Calculations on BaAl2Sb2 in R-3m with r²SCAN+rVV10 yield an orbital-resolved DOS at EF for Ba 5d (eV⁻¹ per Ba atom) of 0.069, an orbital-resolved DOS at EF for Al 3p (eV⁻¹ per Al atom) of 0.007, an orbital-resolved DOS at EF for Sb 5s (eV⁻¹ per Sb atom) of 0.003 and an orbital-resolved DOS at EF for Sb 5p (eV⁻¹ per Sb atom) of 0.016.
With DFT (r2SCAN), we obtain for Ti3Nb2Sn in Cmmm an orbital-resolved DOS at EF for Ti 3d (eV⁻¹ per Ti atom) of 1.12, an orbital-resolved DOS at EF for Nb 4d (eV⁻¹ per Nb atom) of 1.08, an orbital-resolved DOS at EF for Sn 5s (eV⁻¹ per Sn atom) of 0.015 and an orbital-resolved DOS at EF for Sn 5p (eV⁻¹ per Sn atom) of 0.19.